Computed values

Q: What does MACE-MPA-0 (machine-learned potential) give for Y3Co2Si3 [C2/m] (remark: without LO-TO splitting)?
A: The highest zone-center phonon frequency is 399 cm⁻¹.

Task: estimate the HSE result for ordered Mg0.25Cd0.5Zn0.25Te [R3m, rhombohedral] (R3m-ordered, unlike-pair fraction 40%).
Answer: volume 33.3 Å³ per atom

Task: estimate the DFT-LDA result for ordered InSe0.5S0.5 [P-6m2, hexagonal] ((0001) plane strained biaxially by +2%, remaining dimensions unchanged).
Answer: energy relative to the unstrained cell 5.419 meV/atom and mean in-plane stress, positive in tension 1.920 GPa

Task: estimate the PET-OMAD-S (machine-learned potential) result for zinc-blende cadmium(II) selenide (uniaxially strained by +2.25% along [111]).
Answer: energy relative to the unstrained cell 2.566 meV/atom and uniaxial stress, positive in tension 1.324 GPa